compound & symmetry & case & method & remark & result & lab value \\
\hline
Tl$_{2}$BiSbSe$_{4}$ & C2/m & (010) slab, 10.5 Å thick layer & HSE & - & electron affinity χ 4.31 eV & - \\
α-quartz SiO$_{2}$ & - & (0001) slab, 7.3 Å thick layer & WC & doubtful: it includes the strain energy of another functional's geometry & surface energy per unit area 2.41 J m⁻² & SiO2 (quartz, P3121): mean surface energy 0.78 J/m² (powder) \\
TiAl & P-6m2 & (11-20) surface, 7.2 Å film & LDA & - & electronic density of states near the Fermi level (within about 0.2 eV) 0.979 states/eV per atom & - \\
TaNbAsP & Imm2 & (010) surface, 5.2 Å film & PW91 & - & theoretical E$_{gap}$ 0.00 eV & - \\
Rh & Fm-3m & (311) surface, 11.4 Å film & MEAM (force field) & - & surface energy per unit area 2.95 J m⁻² & - \\
Ni$_{4}$GeSi & Pmn2$_{1}$ & (010) slab, 10.0 Å thick layer & BLYP & - & E$_{vac}$ − E$_{F}$ 4.09 eV & - \\
TiGeSi & Fdd2 & gallium dopant on a silicon site (GaSi), 1/12 substitution & r²SCAN & doubtful: it includes the strain energy of another functional's geometry & substitutional energy 0.16 eV & - \\
VCrAs₂ & Pmc2₁ & (110) surface plane, slab thickness = 14.4 Å & GGA-PBEsol & - & surface energy per unit area 1.53 J m⁻² & - \\
In$_{4}$Te$_{2}$SeS & Pm & isolated sheet, 2 layers thick & HSE06@PBE & - & theoretical E$_{gap}$ 1.47 eV & - \\
Ti4N4SO & Cm & - & r²SCAN & doubtful: it includes the strain energy of another functional's geometry & mixing energy relative to Ti$_{2}$N$_{2}$O and Ti$_{2}$N$_{2}$S in the Cmc21 structure 1.452 meV per atom & - \\
MnFe$_{2}$CoNi$_{2}$ & P2/m & (001) slab, 12.2 Å thick layer & GGA-PBE & - & mean nearest-neighbour distance 2.430 Å; extent of the slab's atomic coordinates along the surface normal 10.14 Å; min. internuclear distance 2.406 Å & - \\
HfTiO4 & P21/m & neutral Ti vacancy, 24-atom cell & r²SCAN & - & average outward movement of the atoms coordinating the defect site -0.007 Å; greatest distance moved by any host atom 0.731 Å & - \\
InGaN$_{2}$ & I$\bar{4}$2d & - & PET-OMAD-S (machine-learned potential) & - & E$_{form}$ -0.29 eV per atom & - \\
Hf2VTiSi4 & Pm & Mo substituting for V, 1 in 4 & GGA-PBEsol & - & electronic density of states near the Fermi level (within about 0.4 eV) 0.495 states/eV per atom & - \\
MgSiN$_{2}$ & P3m1 & (11$\bar{2}$0) slab, 9.3 Å thick layer & GGA-PBE & - & surface energy per unit area 0.79 J m⁻² & - \\
Si$_{2}$GeN$_{4}$ & P2$_{1}$/m & selenium dopant on a nitrogen site (SeN) (site 3 of 4), 1/16 substitution & GGA-PBE & - & substitutional energy 4.74 eV & - \\